When a complex of Sc at the Zr position and a H interstitial in m-zirconium dioxide (charge -1, spin 1/2, about C1 symmetry, nucleus: Zr with 7 O at 2.04 to 2.29 Å, 3.39 Å from the atom with the most spin) is calculated with DD-PBE0 on HSE06 geometries (remark: hardly checked against measurements for such a metal; this charge is never the stable one; the orbital term is left out, and may be large; the isotropic part lacks core polarization), the ⁹¹Zr anisotropic hyperfine coupling constant b (A∥ = a + 2b) is -1.66 MHz.